Calculated properties

| crystal | space group | case | theory | remark | E$_{vac}$ − E$_{VBM}$ [eV] |
|---|---|---|---|---|---|
| Sb6STe8 | Cm | sheet, 2 layers | LDA | doubtful | 5.30 |
| Ga3TeSeS | - | aluminum on the gallium site (AlGa) (next to 1 Ga, 1 S and 2 Te) in a sheet, x_Al = 16.7% | MVS | doubtful | 5.95 |
| magnesium yttrium fluoride (MgY$_2$F$_8$) | No. 12 | (001) surface plane, 8.6 Å thick film | HISS | - | 10.42 |
| AuBaSbTe$_3$(010) surface | No. 11 | 6.7 Å thick film | HSEsol | - | 4.65 |
| cadmium mercury zinc telluride (CdHgZn$_2$Te$_4$) | No. 8 | (010) surface plane, 11.1 Å thick film | PBEsol | - | 5.15 |
| Cs$_2$TeCl$_4$Br$_2$(100) surface | No. 139 | 3.8 Å thick film | HSE06 | - | 6.72 |
| hexagonal lanthanum bromide(0001) surface | - | 15.6 Å thick film | sX-LDA | - | 7.35 |
| CdK$_2$SiTe$_4$ | - | slab model of the (100) surface, approximately 13 Å thick, indexed in the ordered unit cell, with Se on the outermost Te sites | rVV10 | - | 5.27 |